Computed values

rev-vdW-DF2 gives the reaction CH2N(CH2)CHC(CH2)O* → CH2NCHC(CH2)O* + CH2* on Cu(111) (remark: not checked against measurements) a reaction energy relative to isolated adsorbed species, without coadsorbate interactions of 0.67 eV.